- Zr-site vacancy in a-Ni50Zr50, unweighted average over sites: r²SCAN (remark: not checked against measurements; a learned potential made the glass; only 2 sites gave a value; sites were chosen for an easy hop of the host's atom) jump barrier of a neighbouring Zr atom into the vacant site 0.15 eV